B$_{4}$C [Cm, no. 8]
functional: RPBE
volume: 7.4 Å³/atom